Calculated properties

Q: What does HSE06-D3(BJ)//r2SCAN+rVV10 give for the reaction [C2H3O2]* + CoCp2 → C5H5* + [C2H3O2]Co(C5H5) (CoCp2 = bis(cyclopentadienyl)cobalt) at a full inhibitor layer of acetic acid (bound by AcOH + OH* → C2H3O2* + H2O; 3.4 per nm²) on amorphous SiO2 film surface with an areal OH density of 4.1/nm² (cell footprint 1.45 nm²) (remark: not checked against measurements; a higher saddle may lie on the way; from a constrained structure, not a true saddle; one patch of a glass that a learned potential made; the slab has a lower form)?
A: The transition-state energy relative to the separated reactants is 1.13 eV and the surface reaction barrier starting from the adsorbed state is 1.77 eV.